Calculated properties

VReCoPt (space group No. 10) | r²SCAN | volume 13.1 Å³ per atom
Zr3Si2 (space group P4/mbm) | PET-OMAD-S (machine-learned potential) | volume 18.2 Å³ per atom
PrMnGe (space group No. 129) | TM | volume 19.5 Å³ per atom
Li4Y3LuPt4Ge4 (space group No. 215) | HSE | volume 16.9 Å³ per atom